PET-OMat-S (machine-learned potential) gives WNbMo₂ (#12) a shear modulus (Hill average) of 96.76 GPa, a Young's modulus (Hill average) of 256.3 GPa, a Poisson's ratio (Hill average) of 0.324, a longitudinal speed of sound in a polycrystal of 5.607 km/s, a transverse speed of sound in a polycrystal of 2.859 km/s and an elastic Debye temperature of 375.1 K. GFN1-xTB (tight binding) predicts that graphite (C) (P63/mmc) (+1% biaxial strain in the (0001) plane) (remark: doubtful: differences from other cells or methods may come from unequal k-meshes, smearings or other settings) has a lowest optical phonon at the zone centre (negative if imaginary) of -28.29 cm⁻¹. DFT (r2SCAN) predicts that Sc₂Al₃B₃N₈ (#6) has a calculated smallest direct gap of 2.571 eV. DFT (PBE) predicts that YScSb₄ (#38) (under 0.5 GPa pressure) has a volume of 25.9 Å³/atom. DFT (r2SCAN) predicts that CuZr₂ (#139) has a lowest optical phonon at the zone centre (negative if imaginary) of 127.7 cm⁻¹. DFT (PBEsol) predicts that L12 FeNi3 (Pm-3m) (+2% biaxial strain in the (001) plane) has a density of 8.941 g/cm³, a mean distance to the nearest neighbour of 2.462 Å, a shortest distance from Ni to its first shell of neighbours of 2.462 Å, a longest distance from Ni to its first shell of neighbours of 2.515 Å and a strain normal to the (001) plane of -2.323 %. DFT (PBEsol) predicts that La₆ZnPbC₂ (#123) has a density of states within about 0.2 eV of the Fermi level of 0.909 states/eV per atom. revPBE predicts that Ga₂Sn (#194) has a calculated band gap of 0.00 eV.